First-principles data

r²SCAN+rVV10 gives Ge11 N6 Sr14 [Pmmn] a ratio of the highest to the middle plasma frequency of 10.9.